DFT results

At the r²SCAN + Boltzmann transport level, Al-terminated CsCl-type NiAl(100) roughened by a half-monolayer strip of its own atoms between two straight steps (steps about 14.3 Å apart, 82 Å² surface cell) (remark: this method missed its lab check on pure metals) shows a diffuseness 1 - p of electron scattering (share of drift momentum lost, 0 if specular) of 0.512, an added resistivity times thickness per surface of a thick film (averaged over current directions) of 5.82 μΩ cm nm, an added resistivity times thickness per surface of a thick film (current along [010], parallel to the steps) of 4.67 μΩ cm nm and an added resistivity times thickness per surface of a thick film (current along [001], across the steps) of 6.97 μΩ cm nm.